DFT results

| crystal | case | method | remark | result |
|---|---|---|---|---|
| Ru(0001) with no preadsorbed species | band of the rock of CH3 bonded to N (mixed with the antisymmetric deformation of CH3 bonded to N; the highest in wavenumber of 3 such; 4 modes per cell) at the reacting site after the step Ti(NMe2)4 → Ti(NMe2)3* + NMe2*, lateral cell size 1.0 nm² | r2SCAN+rVV10 | such values missed their lab check in r2SCAN+rVV10; the product may have lower forms | harmonic wave number of the lowest-energy mode in the band 1202 cm⁻¹; ω_harm (highest mode of the band) 1265 cm⁻¹ |
| MgCl2(10-14) | reaction Mg(tfac)* + Cl* → Mg vacancy + MgCl(tfac)(g) (tfac = trifluoroacetylacetonate) at a top Mg atom (originally bonded to 5 Cl), 1.56 nm² cell | HSE06-D3(BJ)//r2SCAN+rVV10 | not checked against measurements | desorption energy (E_des) of the etch product 2.90 eV |